{"compound": "pristine ruthenium (0001) substrate", "system": "surface Ru atom (bonded to 9 Ru, and to Cl of the adsorbate; level with the adsorbate-free surface's top heavy atom; one of 7 alike) beside reacted WCl6 (split into Cl4W (on Ru) and 2 × Cl (on Ru)), coverage 0.99 per nm²", "method": "r²SCAN on r²SCAN+rVV10 geometries", "remark": "other products may be lower", "Bader effective charge of ruthenium in the ground state [e]": 0.11, "atoms-in-molecules (AIM) charge on Ru with the core vacancy present and its charge counted [e]": -0.18, "peak-to-peak variation of the initial-state ruthenium 3d5/2 shift among like atoms [eV]": 0.16}
{"compound": "interstitial nickel impurity in amorphous hydrogenated carbon (a-C:H, 36% H)", "system": "charge +1, Fermi level at mid-gap, mean over cells' lowest sites", "method": "DD-PBE0 on r²SCAN geometries", "remark": "not checked against measurements; the glass is a bond-switching model", "dissolution energy with respect to a free Ni atom [eV]": -1.53}
{"compound": "fcc Cu Σ7 (111) twist boundary with Mg", "system": "0.86 solute atoms per nm²", "method": "PBEsol", "remark": "the same calculation in r2SCAN missed its lab check", "segregation energy at the most favorable segregation site, referenced to the lowest-energy bulk Cu site (negative means segregation is favorable) [eV]": -0.22}
{"compound": "reconstructed amorphous SiO2 with free OH, plus 0.7 HF per nm²", "system": "recoil ejection of F from the surface, kick along the outward normal to the F atom, which has 1 F-Si bond to the surface and is outermost, 1.45 nm² cell at 0 K", "method": "RPBE on r²SCAN geometries", "remark": "not checked against measurements; a learned potential made the glass", "unrelaxed removal energy of neutral F (all atoms fixed) [eV]": 6.75}
{"compound": "wurtzite ZnO", "space_group": "P6_3mc, no. 186", "system": "Pt on the Zn site (Pt_Zn), net spin 2 μB at charge +2 and 1 μB at charge +1", "method": "HISS", "remark": "the spin is unsure", "configuration coordinate displacement ΔQ for the +2/+1 transition [amu^½ Å]": 4.83, "maximum displacement of any atom between the q = +2 and q = +1 geometries [Å]": 0.24}
{"compound": "reaction Ir(MeCp)(cod)* + O* → Ir(cyclo[CCH2CH2CHCHCH2CH2CH])(MeCp)* + OH* on Ir(111) precovered with 7.4 O per nm²", "system": "1.61 nm² cell, cod: 1,5-cyclooctadiene", "method": "r²SCAN+rVV10//rev-vdW-DF2", "remark": "the same calculation in rev-vdW-DF2 missed its lab check on clean surfaces' barriers; it binds differently on the clean surface; the clean surface's cell may differ in width", "ETS(covered) − ETS(clean), both relative to the gas phase [eV]": 1.06}
{"compound": "Ge(GeH3)2(OH)-GeH3 germanium cluster model with its Ge-Ge bond oxidized by H2O2 and NH3 in aqueous solution", "system": "3 further explicit waters, etchant at 1 mol/L, its parts already together, multistep oxidation", "method": "r²SCAN-D4/SMD//B3LYP-D4", "remark": "this method missed its lab check; ωB97M-V's barriers for Ge and SiGe are far above those from measured etch rates", "Gibbs free energy of activation ΔG‡ at 25 °C for the greatest climb from the reactants or any previously reached minimum [kJ mol⁻¹]": 65.5, "log10 of the reaction rate per bond in 1/s from the Eyring equation at 25 °C with the preassociated etchant complex at 1 M": 1.3}
{"compound": "wurtzite GaN", "space_group": "P63mc", "system": "Ca on Ga's site next to P on N's site, net spin 0 μB at charge +1 and 1 μB at charge 0, in a metastable form at charge +1", "method": "HSE06", "remark": "it has rearranged away from the named sites; such values missed their lab check", "relaxation energy in charge state 0, from the equilibrium geometry of charge state +1 [eV]": 2.72}
{"compound": "hydroxylated α-Al2O3(0001) (15.3 bridging OH/nm²)", "system": "C atom (in a molecule with no bond to the surface; bonded to 3 H and C; one of 8 alike) of intact adsorbed Hf(NEt2)4, coverage 0.73 per nm²", "method": "HSE06 ΔSCF on r²SCAN+rVV10 geometries", "remark": "its lab check passed, but had no case like this", "EB(C 1s) (adsorbate-free surface E_vac = 0, calibrated to one experimental line) [eV]": 289.22}
{"compound": "pristine Rh(111) slab", "system": "band of the antisymmetric Ti-Cl stretch of Cl bonded to Rh and Ti (one mode per cell) at the reacting site after the step TiCl4 → TiCl3* + Cl*, 1.0 nm² cell", "method": "r²SCAN+rVV10", "remark": "not checked against measurements; the product may have lower forms", "out-of-plane IR intensity per cell [km/mol]": 0.6}
{"compound": "cubic ZnS", "system": "C on the Zn site (C_Zn), with the pure elements as reservoirs", "method": "rev-vdW-DF2 with HSE06 band edges", "remark": "not checked against measurements", "midgap formation energy [eV]": 6.25, "defect charge state q (EF at midgap) [e]": 1}
{"compound": "PSG with a cation fraction P/(P + Si) of 1/9 (model Si32P4O74)", "system": "reaction P-O + HBr → P-Br + H-O of one molecule with one P-O bond, at one 1.58 Å bond picked for a low transition state and for a low product, with the attacked P bonded to 4 O, and the leaving O to 1 P and 1 Si at an angle of 143° to the bond", "method": "r²SCAN+rVV10", "remark": "not checked against measurements; the glass is a bond-switching model", "pre-reactive complex energy relative to the separated reactants (free molecule and empty glass) [eV]": 0.09}
{"compound": "HfF4 (100) surface", "system": "ligand transfer F* + SiCl4 → Cl* + SiFCl3, which hands Cl to a top Hf atom (originally bonded to 6 F; already with 1 Cl in place of as many F), 1.52 nm² cell", "method": "rev-vdW-DF2//r²SCAN+rVV10", "remark": "not checked against measurements", "adsorption energy E_ads prior to reaction, with negative values for exothermic adsorption [eV]": -0.38, "energy of reaction between the separated reactants and the separated products [eV]": 0.13, "energy of the adsorbed products relative to the separated reactants, before desorption [eV]": -0.20, "product desorption energy [eV]": 0.32}
{"compound": "aqueous cleavage of the Si-H bond of SiH(NH2)2-H (a cluster model of hydrogen-rich nitride or polysilazane) by F⁻", "system": "3 further explicit waters, etchant at 1 mol/L, associative path", "method": "ωB97M-V/SMD//B3LYP-D4", "remark": "this method missed its lab check", "electronic complexation energy (reactant complex minus separated reactants) [kJ mol⁻¹]": -33.5, "electronic energy ΔE of transition state 1 (2 hydrogen transfers and Si–O bond formation) referenced to the free reactants [kJ mol⁻¹]": 38.5, "electronic energy change from the separated reactants to the first intermediate (adduct) [kJ mol⁻¹]": -62.9, "electronic energy of TS2 (Si–F bond formation) relative to separated reactants [kJ mol⁻¹]": -10.2, "ΔE_elec of INT2 (adduct) vs. separated reactants [kJ mol⁻¹]": -44.5, "electronic energy of the third transition state (Si–H bond breaking) with respect to the separated reactants [kJ mol⁻¹]": 14.2}
{"compound": "cubic NiSi2", "space_group": "Fm-3m, no. 225", "system": "La on the Si site (La_Si), rich limits set by the pure elements or spontaneous vacancies, ignoring other compounds", "method": "RPBE on r²SCAN geometries", "remark": "not checked against measurements", "dissolution energy of La from bulk La (Ni-rich) [eV]": 2.06, "dissolution energy of La from bulk La (Si-rich) [eV]": 2.53}
{"compound": "(100) face of cubic TaN carrying 5.2 adsorbed fluorine atoms per nm², with no adsorbates beforehand", "system": "reaction 1/2 F2(g) → F(surface), 0.77 nm² cell", "method": "r²SCAN+rVV10", "remark": "not checked against measurements; r2SCAN+rVV10's magnetism here may be an artefact; the starting surface has a lower form", "coverage-averaged reaction energy, 0 → this coverage [eV]": -4.87, "coverage-averaged reaction energy, 2.6 nm⁻² → this coverage [eV]": -4.84}